With BEEF-vdW on rev-vdW-DF2 geometries, we obtain for an ordered monolayer of the thiol C2H6S (R-SH → RS* + ½ H2, R = ethyl) on bare Ir(111) (3.93 molecules per nm², 1 per cell) (remark: not checked against measurements; a thicker slab probably binds a little more strongly) a reaction energy per molecule (from the uncoated surface and the gas, negative if favourable) of -1.40 eV.